With r2SCAN meta-GGA, we obtain for Pd12ZnSb3 [P4/mmm] a states at Fermi level with spin-orbit coupling of 0.29 per eV per atom. Calculations on orthorhombic La3Pd4Sb4 [Immm] with r2SCAN meta-GGA yield a states at Fermi level with spin-orbit coupling of 0.37 per eV per atom. Calculations on rhombohedral Ac4Ir2S [R-3m] with r2SCAN+rVV10 yield a states at Fermi level with spin-orbit coupling of 0.16 per eV per atom. With r2SCAN meta-GGA, we obtain for ZrNiAl-type LaPdSn a states at Fermi level with spin-orbit coupling of 0.25 per eV per atom. Calculations on orthorhombic Ta2VSb [Ama2] with r2SCAN meta-GGA yield a states at Fermi level with spin-orbit coupling of 0.33 per eV per atom. With r2SCAN meta-GGA, we obtain for orthorhombic CaLaPtSi3 [Fmmm] a states at Fermi level with spin-orbit coupling of 0.19 per eV per atom and a cohesive energy with spin-orbit coupling of 5.16 eV/atom. Calculations on Ag2GeSbS4 [Pmn21] with r2SCAN meta-GGA yield a states at Fermi level with spin-orbit coupling of 0.16 per eV per atom. Calculations on monoclinic Mg2ZrTa3N6 [C2/m] with r2SCAN meta-GGA yield a states at Fermi level with spin-orbit coupling of 0.26 per eV per atom and a cohesive energy with spin-orbit coupling of 6.40 eV/atom. Calculations on Mg5AgAu6 [Immm] with r2SCAN meta-GGA yield a states at Fermi level with spin-orbit coupling of 0.27 per eV per atom. With r2SCAN meta-GGA, we obtain for monoclinic TaVWMo3 [P21/m] a states at Fermi level with spin-orbit coupling of 0.49 per eV per atom. Calculations on Mg3RhIr2Ga3 [P-62m] with r2SCAN meta-GGA yield a states at Fermi level with spin-orbit coupling of 0.38 per eV per atom. Calculations on Sr2NiIn2Sn4 [I4/mmm] with r2SCAN meta-GGA yield a states at Fermi level with spin-orbit coupling of 0.42 per eV per atom.